With DFT-PBEsol, we obtain for GaIn$_2$As$_3$ [P3m1] a density of 5.495 g cm⁻³, a nearest-neighbor distance averaged over all atoms of 2.543 Å, a unit cell dimension a of 4.207 Å, a c-axis length of 10.34 Å and an avg. NN distance at the As site (4 neighbors) of 2.580 Å. With DFT-r2SCAN, we obtain for VTiCSi [R3m] a density of 4.720 g cm⁻³, a nearest-neighbor distance averaged over all atoms of 2.192 Å, a unit cell dimension a of 2.966 Å, a c-axis length of 19.24 Å and an avg. NN distance at the Ti site (3 neighbors) of 2.085 Å. With DFT-PBEsol, we obtain for WMoRuO9 [P4mm] a density of 5.415 g cm⁻³, a nearest-neighbor distance averaged over all atoms of 1.882 Å, a unit cell dimension a of 3.773 Å, a c-axis length of 11.30 Å and an avg. NN distance at the Ru site (6 neighbors) of 1.881 Å. Calculations on FeLi$_2$Te$_2$ [P-4m2] (AFM stacking of FM (100) layers) with DFT-PBE yield a density of 4.211 g cm⁻³ and a nearest-neighbor distance averaged over all atoms of 2.708 Å. Calculations on TaSi$_4$C$_5$ [Imm2] with DFT-PBEsol yield a density of 5.330 g cm⁻³, a nearest-neighbor distance averaged over all atoms of 1.901 Å, a unit cell dimension a of 3.108 Å, a b-axis length of 15.96 Å, a c-axis length of 4.439 Å and an avg. NN distance at the Ta site (4 neighbors) of 2.090 Å. With DFT-PBE, we obtain for Mg$_3$HgCdSe$_5$ [Imm2] a density of 4.600 g cm⁻³, a nearest-neighbor distance averaged over all atoms of 2.617 Å, a unit cell dimension a of 4.321 Å, a b-axis length of 4.321 Å, a c-axis length of 30.19 Å and an avg. NN distance at the Mg site (4 neighbors) of 2.601 Å. Calculations on rock-salt TlI with DFT-PBE yield a density of 6.117 g cm⁻³, a nearest-neighbor distance averaged over all atoms of 3.556 Å, a unit cell dimension a of 7.112 Å and an avg. NN distance at the I site (6 neighbors) of 3.556 Å. Experiment gives TlI (Cmcm) a density of 7.09 g/cm³ (specific gravity). Calculations on Cr2Ga [I4/mmm] with DFT-r2SCAN yield a density of 7.880 g cm⁻³, a nearest-neighbor distance averaged over all atoms of 2.441 Å, a unit cell dimension a of 2.942 Å, a c-axis length of 8.460 Å and an avg. NN distance at the Ga site (14 neighbors) of 2.707 Å. Calculations on WSnSe$_4$ [P2/m] with rev-vdW-DF2 yield a density of 7.136 g cm⁻³, a nearest-neighbor distance averaged over all atoms of 2.580 Å, a unit cell dimension a of 5.799 Å, a b-axis length of 3.586 Å, a c-axis length of 6.929 Å and an angle β between the conventional lattice vectors a and c of 93.11 deg. Calculations on Zn$_2$CdMgO$_4$ [Imm2] with DFT (LDA) (remark: doubtful: the cells may differ in a second way, such as a distortion that only some of them made, so their differences needn't come from the stated change) yield a density of 6.605 g cm⁻³, a nearest-neighbor distance averaged over all atoms of 2.067 Å, a unit cell dimension a of 4.271 Å, a b-axis length of 4.294 Å and a c-axis length of 18.17 Å. With DFT-r2SCAN, we obtain for cinnabar-type CdTe [P3$_1$21] a density of 6.338 g cm⁻³, a nearest-neighbor distance averaged over all atoms of 2.868 Å, a unit cell dimension a of 4.562 Å, a c-axis length of 10.47 Å and a smallest separation between any cadmium atom and another atom of 2.868 Å. In experiments on CdTe (zincblende, F-43m), the density is 5.87 g/cm³. With DFT-PBE, we obtain for wurtzite MgTe a density of 3.660 g cm⁻³ and a unit cell dimension a of 4.607 Å. As measured, it has a density of 3.85 g/cm³ (wurtzite) and a = 4.53, c = 7.35 Å (wurtzite). With DFT-r2SCAN, we obtain for GaIn$_2$N$_3$ [Imm2] a density of 6.688 g cm⁻³, a nearest-neighbor distance averaged over all atoms of 2.024 Å, a unit cell dimension a of 3.405 Å, a b-axis length of 10.27 Å, a c-axis length of 4.850 Å and an avg. NN distance at the N site (4 neighbors) of 2.097 Å. With DFT-PBE, we obtain for rock-salt ScSb a density of 5.417 g cm⁻³, a nearest-neighbor distance averaged over all atoms of 2.945 Å, a unit cell dimension a of 5.891 Å and an avg. NN distance at the Sb site (6 neighbors) of 2.945 Å. When it is measured, a = 5.859 Å (NaCl type). With DFT-PBE, we obtain for RuTaS$_4$ [P2$_1$/c] a density of 6.694 g cm⁻³, a nearest-neighbor distance averaged over all atoms of 2.386 Å, a unit cell dimension a of 5.954 Å, a b-axis length of 5.822 Å, a c-axis length of 5.872 Å and an angle β between the conventional lattice vectors a and c of 90.66 deg. Calculations on NbSi [Cmmm] with DFT (LDA) yield a density of 6.602 g cm⁻³, a nearest-neighbor distance averaged over all atoms of 2.572 Å, a unit cell dimension a of 3.495 Å, a b-axis length of 4.615 Å, a c-axis length of 3.774 Å and an avg. NN distance at the Nb site (12 neighbors) of 2.816 Å.